Calculated properties

BiInO2Se (I4mm)
functional: LDA
DOS near E$_{F}$ (about ±0.2 eV): 0.192 states/eV per atom

I$_{2}$LuNbP$_{2}$ (Pm), +4.5% biaxial (100) strain at constant perpendicular cell length
functional: LDA
remark: doubtful
hole effective mass (harmonic mean over directions): 1.982 m_e

CuPt-ordered AlInP$_{2}$
functional: PET-MAD-S 1.6 (machine-learned potential)
volume: 23 Å³ per atom

Al$_{4}$AsN$_{2}$P (Pm)
functional: revTPSS
DOS near E$_{F}$ (about ±0.2 eV): 0.085 states/eV per atom

PtS2, sheet, +4% biaxial strain in its plane
functional: HSE06
theoretical minimum direct band gap: 2.299 eV

BiRuAl2O6 (R3)
functional: PBE
volume: 11 Å³ per atom

CoFe$_{2}$Mn (P$\bar{6}$m2)
functional: PBE
remark: doubtful
lattice constant a: 2.479 angstrom
lattice parameter c: 7.968 angstrom
ρ$_{calc}$: 8.836 g cm⁻³
mean nearest-neighbour (NN) spacing: 2.440 angstrom

Ti2CN (P4/mmm), +1.5% biaxial strain in the (100) plane
functional: PBE
volume: 10 Å³ per atom

Co$_{3}$NiSi$_{8}$ (Cmmm), +1% strain applied along the [100] axis
functional: PET-OMat-S (machine-learned potential)
volume: 13 Å³ per atom

W2CoNiSi8 (P2/m)
functional: PET-OMat-S (machine-learned potential)
Voigt–Reuss–Hill shear modulus: 67.75 GPa
Hill-averaged Young's modulus: 178.9 GPa
Poisson's ratio (Voigt–Reuss–Hill average): 0.321
longitudinal wave speed c$_{L}$ in a polycrystal: 6.136 km/s
polycrystalline transverse sound velocity: 3.153 km/s
Debye temperature from elastic constants: 432.0 K

CdMgSe$_{2}$ (P3m1), P3m1 ordering, 38% unlike pairs
functional: PBEsol
remark: doubtful: it includes the strain energy of another functional's geometry
energy relative to the P63mc ordering: 1.777 meV per atom

PtPd2NiGe4 (Pm), -4.5% biaxial strain in the (001) plane, other dimensions held
functional: AM05
DOS near E$_{F}$ (about ±0.2 eV): 0.291 states/eV per atom
E$_{strain}$: 75.05 meV per atom
average in-plane stress (tensile positive): -19.57 GPa

LiZn (Pm$\bar{3}$m)
functional: r2SCAN
remark: doubtful: it includes the strain energy of another functional's geometry
formation energy per atom: -0.1 eV atom⁻¹

In5AlP6 (Cm)
functional: SevenNet-0 (machine-learned potential)
volume: 25 Å³ per atom

TaW6 (C2/m), -2.4% biaxial strain in the (001) plane
functional: PBEsol
remark: doubtful: the k-mesh, or the interpolation on it, may be too coarse
DOS near E$_{F}$ (about ±0.2 eV): 0.401 states/eV per atom

InO$_{3}$Sc (R32)
functional: PBEsol
remark: doubtful
hole effective mass (harmonic mean over directions): 1.367 m_e